the second transition state in the aqueous cleavage of the Si-O bond of Si(NH2)3-OSiH3 (a cluster model of silicon oxynitride) by two HF (3 further explicit waters, etchant at 1 mol/L, its parts already together, associative path; at this point: H transfer) was studied in B3LYP-D4/C-PCM, where its internuclear distance of the scissile Si–O bond to the leaving group equals 1.658 Å and its absolute value of the imaginary frequency equals 45 cm⁻¹.
V_Ga near the SiO2/GaN interface on the polar faces of GaN (Ga-polar (0001) GaN/SiO2 interface 1, 3.3 Å deep in GaN, 4 N neighbours, EF = E_VBM(GaN), referenced to α-Ga) was studied in HSE06 (remark: one site in one model; the defect moves or rebonds away from this site; not converged with the cell's size; a hybrid's energy for a metal is a doubtful reference; not checked against measurements), where its formation energy, charge state +4 equals 5.20 eV.
A tantalum–vacancy defect pair (Ta_W–V_Se) in 2H-WSe2 (space group P63/mmc) (polytype 2H, measured unit-cell dimensions, charge q = -1) was studied in r²SCAN (remark: such values missed their lab check, which had only other elements), where its W 4f binding-energy shift from the defect-free crystal in the initial-state approximation (average of 2 atoms 2.5 Å from the defect center) equals -0.48 eV, its Se 3d binding-energy shift from the defect-free crystal in the initial-state approximation (average of 2 atoms 2.6 Å from the defect center) equals -0.60 eV, its initial-state Se 3d BE shift vs. pristine bulk (one atom, 2.8 Å from defect center) equals -0.73 eV, its Se 3d binding-energy shift from the defect-free crystal in the initial-state approximation (average of 2 atoms 3.4 Å from the defect center) equals -0.37 eV, its W 4f binding-energy shift from the defect-free crystal in the initial-state approximation (average of 2 atoms 3.5 Å from the defect center) equals -0.39 eV and its Se 3d binding-energy shift from the defect-free crystal in the initial-state approximation (average of 2 atoms 3.6 Å from the defect center) equals -0.55 eV.
Pd on Ta's site in amorphous Ta50N32O18 (mean over sites) was studied in RPBE on r²SCAN geometries (remark: not checked against measurements; a learned potential made the glass; some hops differ from the host atom's; only 2 sites gave a value; sites were chosen for an easy hop of the host's atom), where its binding energy of the solute–V_Ta pair at neighbouring sites (positive = bound) equals -0.05 eV and its activation energy of the vacancy hop relative to that of Ta itself (difference in barriers minus vacancy binding) equals 0.14 eV.
a Si dangling bond (backed by two O and one Si) with added NH2 near the interface of SiO2 on Si(001) (model 2) (0.9 angstroms inside the SiO2 (amorphous) from interface 1) was studied in HSE06 (remark: one site in one model; its depth differs with its charge), where its net magnetic moment (spin only) in charge state 0 equals 0.00 μ_B.
the reaction cyclo[CCCHCHCH]* → CCHCHCHC* on Al-terminated D023-ZrAl3(110) was studied in RPBE//rev-vdW-DF2, where its activation energy (Ea) relative to the adsorbed reactant state equals 0.95 eV.
Within PBEsol ΔSCF on r²SCAN+rVV10 geometries, a Pt atom (in C8H13Pt; bonded to 7 C, and to Ge of the surface) of reacted Pt(MeCp)Me3 (split into C8H13Pt (on Ge) and CH3 (on Ge)) on clean Ge(100)-p(2×2) with buckled dimers (surface coverage 0.78 nm⁻²) (remark: not checked against measurements; other products may be lower; less sure for a transition metal in a compound) is found to have a core-level Pt 4f7/2 binding-energy shift (relative to Pt bonded to 8 C in gaseous Pt(MeCp)Me3) of -1.02 eV.
Within r²SCAN with semicore states, an O atom (bonded to 2 In and 2 Zn at 1.91 to 2.46 Å) in amorphous In-Zn oxide (In:Zn = 1:2) (defect-free, quenched sample 4) (remark: such values missed their lab check; a learned potential made the glass) is found to have a ¹⁷O quadrupole coupling constant (C_Q) of 3.81 MHz.
a bilayer of H-MoSTe (Te-Mo-S from the bottom) on H-MoSTe (S-Mo-Te from the bottom) midway between AbA BaB and AbA CbC stacking (stacking listed bottom to top, anions in uppercase) was studied in rev-vdW-DF2 in Quantum ESPRESSO on VASP's geometries (remark: not checked against measurements; sensitive to the choice of valence shells), where its total energy minus that of the AbA BaB stacking sequence equals 34.02 meV per unit cell.
The reaction O-AlMe2* + tBuOH → O-AlMe(OtBu)* + CH4 (co-reactant's ligand exchange; following O-H* + AlMe3 → O-AlMe2* + CH4; the grafted Al is bonded to one O and one OH of the surface) on low-cristobalite SiO2(101) carrying 4.9 single (Q³) SiOH groups per 100 Å² (lateral cell size 1.63 nm²) was studied in transition-state theory on r²SCAN+rVV10 (remark: this method missed its lab check on barriers), where its log_10 k(100 °C) for barrier crossing by the adsorbed reactant (k in s⁻¹) equals 3.4, its log_10 k(200 °C) for barrier crossing by the adsorbed reactant (k in s⁻¹) equals 5.4, its log_10 k(300 °C) for barrier crossing by the adsorbed reactant (k in s⁻¹) equals 6.6 and its log_10 k(400 °C) for barrier crossing by the adsorbed reactant (k in s⁻¹) equals 7.5.
Within ωB97M-V//ωB97X-D3(BJ), the gas-phase protolysis Hf(CH3O)3(OH) + H2O → Hf(CH3O)2(OH)2 + CH3OH (remark: this method missed its lab check on transition metals' reaction enthalpies) is found to have a ΔH of reaction at 298 K of 7.4 kJ mol⁻¹, a Gibbs free energy of reaction at 100 °C and 1 bar of -3.2 kJ mol⁻¹, a Gibbs free energy of reaction at 200 °C and 1 bar of -7.0 kJ mol⁻¹, a Gibbs free energy of reaction at 300 °C and 1 bar of -11.0 kJ mol⁻¹ and a Gibbs free energy of reaction at 400 °C and 1 bar of -15.2 kJ mol⁻¹.
A surface Hf atom (bonded to 5 O, and to C of the adsorbate; 1.6 Å below the adsorbate-free surface's top heavy atom) beside intact adsorbed C2H2 on hydroxylated monoclinic HfO2(-111) surface (2.3 terminal OH/nm², 2.3 bridging OH/nm²) (surface coverage 0.76 nm⁻²) was studied in r²SCAN on r²SCAN+rVV10 geometries (remark: a bond of the surface opens), where its Bader charge on Hf in the ground state equals 2.62 e and its Bader atomic charge q(Hf) in the core-hole final state, hole charge counted equals 2.73 e.
Hf on La's site next to interstitial O in hexagonal La2O3 (space group P-3m1) (charge +2, spin 1/2, about C1 symmetry, nucleus: La with 7 O at 2.35 to 2.75 Å, 2.75 Å from the atom with the most spin) was studied in PBEsol on HSE06 geometries, where its site spin magnetisation (Voronoi-cell integration) equals -0.006 electrons.
A carbon interstitial (C_i) in β-YF3 was studied in DD-RSH-CAM (remark: this charge state isn't settled), where its dNN(C–F) at q = +4 equals 1.27 Å, its dNN(C–F) at q = +2 equals 1.37 Å, its dNN(C–F) at q = -1 equals 1.46 Å and its dNN(C–Y) at q = -4 equals 2.21 Å.
Within TASK on r²SCAN+rVV10 geometries, a ferroelectric Pca2_1 Hf0.5Zr0.5O2(111) film sandwiched between Ru(0001) electrodes under short-circuit conditions (6 cation planes, ordered alloy, hcp Ru strained to fit the film, single-domain abrupt model, P vs cubic fluorite, top-interface electrode layer of Ta instead of Ru, P↓ away from the top) (remark: the same calculation in HSE06 missed its lab check; an electrode reconstructed) is found to have an n-type Schottky barrier with polarisation pointing away from the interface of 1.58 eV, an EC − EF at the interface that the polarisation points towards of 2.41 eV, a φBp at the interface where P points from the electrode into the film of 3.73 eV and a hole Schottky barrier height with polarization pointing toward the interface of 2.90 eV.
The band of the antisymmetric C-H stretch of CH2 bonded to C and three Ru (one mode per cell) at the reacting site before the step ZnEt* → Zn* + Et* (earlier: ZnEt2 dissociates at its bond to Et) on bare Ru(0001) (1.0 nm² cell) was studied in GGA-PBEsol (remark: not checked against measurements), where its infrared intensity I⊥ (per cell, field perpendicular to the surface plane) equals 0.1 km/mol.
Within r²SCAN molecular dynamics, the recoil ejection of F from the surface of initially adsorbate-free Al(110) slab with F added at an areal density of 8.9 nm⁻² (individual trajectory of fluorine recoiling perpendicularly outward from the very top of the slab, initial kinetic energy 8.492 eV, 1 F–Al bond to the surface, 0 K, 0.90 nm² cell) is found to have a kinetic energy of F along the surface normal at t = 6.02 fs of 6.77 eV, a kinetic energy of F along the surface normal at t = 13.06 fs of 4.54 eV, a kinetic energy of F along the surface normal at t = 20.13 fs of 3.05 eV, a kinetic energy of F along the surface normal at t = 30.59 fs of 1.90 eV, a kinetic energy of F along the surface normal at t = 43.24 fs of 1.32 eV and a kinetic energy of F along the surface normal at t = 57.59 fs of 1.08 eV.
gaseous CBr (name: bromomethylidyne radical) was studied in binary-encounter-Bethe (BEB) theory on G0W0 levels//ωB97X-D3(BJ) (remark: not checked against measurements), where its electron energy at the ionization cross section maximum equals 66 eV.
Within r²SCAN on HSE06 geometries, substitutional rhodium on the gallium site (Rh_Ga) in β-Ga2O3 (charge +1, spin 1/2, on the Ga site with 6 O at a mean 2.00 Å, about Cs symmetry, nucleus: Ga with 4 O at 1.82 to 1.88 Å, 3.36 Å from the atom with the most spin, mean of 2 alike) is found to have a site spin magnetisation (Voronoi-cell integration) of -0.001 electrons.
Substitutional mercury on the tin site (Hg_Sn) in rutile SnO2 (space group P42/mnm) (charge 0, spin 1, about D2h symmetry, nucleus: Hg with 6 O at 2.13 to 2.17 Å, part of the defect and with the most spin) was studied in HSE06 (remark: the isotropic part lacks core polarization), where its smallest principal ¹⁹⁹Hg hyperfine interaction constant by absolute value equals -1511 MHz, its Hg-199 hyperfine principal value with the intermediate modulus equals -1513 MHz and its principal ¹⁹⁹Hg hyperfine coupling largest in magnitude equals -1565 MHz.
Within ωB97X-D3(BJ), the gas-phase oxidative addition Rh(MeCp) + PH3 → RhH(MeCp)(PH2) is found to have a ΔrS(298 K, 1 bar) of -162.9 J/(mol K) and a vibrational zero-point term in ΔrH of 9.2 kJ mol⁻¹.
Within r²SCAN on HSE06 geometries, Zn on Al's site next to interstitial H in alpha-Al2O3 (space group R-3c) (charge +2, spin 1, about C1 symmetry, nucleus: H with 1 O at 0.99 Å, part of the defect, 2.93 Å from the atom with the most spin) is found to have an isotropic component of the ¹H hyperfine tensor of -0.39 MHz, a T(¹H) (A∥ = A_iso + 2T) of 1.98 MHz and a site spin magnetisation (Voronoi-cell integration) of 0.001 electrons.
Within r²SCAN+rVV10 on rescaled r²SCAN geometries, H migration by the interstitial mechanism in NbSi2 (space group P6222) (remark: not checked against measurements) is found to have a 3D migration energy barrier Em without zero-point correction of 0.53 eV and a ZPE-corrected 3D migration barrier (ZPE from r2SCAN) of 0.50 eV.
Within HSE06, the Nb_Hf substitutional defect in the Mo(110)/m-HfO2(010)/Mo(110) heterostructure (site coordinated to 1 Mo and 5 O, 2.4 Å from the electrode's surface plane at interface 1, 9.4×10¹³ cm⁻²) (remark: one site in one model; includes another atom's leaving its site) is found to have a defect-to-electrode electron transfer (Bader charge analysis) of -0.49 and a Q_Bader(Nb) of 1.69 e.
Within HSE06 (relaxed in HSE06), interstitial H in amorphous In-Ge oxide (In:Ge = 5:1) (155-atom sample no. 4) (remark: a learned potential made the glass; the activation energy is too high, to judge by measurements on In-Ga-Zn oxides) is found to have a long-range migration barrier from the lowest-energy site, charge state +1 of 1.21 eV.
A phosphorus interstitial (P_i) in β-SiC (defect charge +1, concentration 1e20 cm⁻³, carrier-phonon scattering not included) was studied in r²SCAN + T-matrix and Boltzmann transport (remark: this method missed its lab check on dopants that give free carriers; the defect's scattering is probably a little low; may not be converged in the phonon mesh), where its phonon thermal conductivity at 300 K including only the defect's force-constant perturbation and not its mass equals 198 W m⁻¹ K⁻¹.
the perovskite polymorph of NaTaO3 ((001) layer biaxially strained by +2%, P1 space group, pseudocubic a axis no longer than b) was studied in PBEsol on r²SCAN+rVV10 geometries (remark: not checked against measurements), where its a-axis Born effective charge averaged over the Na atoms equals 1.10 e, its ⟨Z*bb⟩ of Na equals 1.10 e, its average c-axis Born charge of sodium equals 1.09 e, its a-axis Born effective charge averaged over the Ta atoms equals 8.01 e, its ⟨Z*bb⟩ of Ta equals 8.34 e and its average c-axis Born charge of tantalum equals 8.30 e.
A neutral C atom on P's site in InP(110) surface without adsorbates (lateral cell area of 1.47 nm²) was studied in r²SCAN+rVV10 (remark: this method missed its lab check), where its E(top layer) − E(layer 6) equals -0.16 eV, its E_seg (layer 6 → layer 2), negative if favorable equals -0.11 eV, its segregation energy, 6th atomic layer → 3rd atomic layer (negative = favourable) equals 0.09 eV and its segregation energy from the sixth to the fourth atomic layer, negative if favourable equals -0.04 eV.
InMe3 adsorbed on GaAs(100)-(2×2), ending in As dimers with one H each (coverage 0.78 per nm², reacted: split into InC2H6 (on As) and CH3 (on As), 1 In-C bond opened) was studied in rev-vdW-DF2//r²SCAN+rVV10 (remark: not checked against measurements; other products may be lower), where its energy change on reactive adsorption of the gas-phase molecule (negative if exothermic) equals -1.55 eV.
Within r²SCAN molecular dynamics, the recoil ejection of Cu from the surface of initially adsorbate-free Cu(111) slab with H added at an areal density of 9.1 nm⁻² (Cu kicked along the outward surface normal with 5.27 eV, bonded by 9 Cu-Cu and 2 Cu-H bonds, 0.93 Å beneath the topmost atom, 0.66 nm² supercell, T = 0 K, single trajectory) is found to have a ΔPE at 13.99 fs of 0.28 eV, a ΔPE at 27.19 fs of 0.74 eV, a ΔPE at 40.39 fs of 1.41 eV, a ΔPE at 55.79 fs of 2.30 eV, a ΔPE at 73.39 fs of 3.24 eV and a ΔPE at 97.59 fs of 4.21 eV.
Within r²SCAN, Pca2₁ ZrO2 with 12.5% Tb on cation sites, compensated by vacancies on 3.12% of O sites (zero stress, one Zr28Tb4O62 special quasirandom structure (SQS)) (remark: not checked against measurements; a more distorted form of the stress-free polar phase is lower) is found to have a bulk modulus (Voigt–Reuss–Hill average) of 200 GPa and a shear modulus (Voigt–Reuss–Hill average) of 88 GPa.
A random atom in amorphous In-Ga oxide (In:Ga = 1:2) (defect-free) was studied in r²SCAN ΔSCF (remark: not checked against measurements; a learned potential made the glass), where its mean O 1s binding-energy shift of the 8 sites coordinated by 2 In and 2 Ga, referenced to the mean for O in the defect-free film equals 0.03 eV, its mean O 1s binding-energy shift of the 4 sites coordinated by 3 In and 1 Ga, referenced to the mean for O in the defect-free film equals -0.14 eV and its mean O 1s binding-energy shift of the 21 sites coordinated by 1 In and 2 Ga, referenced to the mean for O in the defect-free film equals -0.06 eV.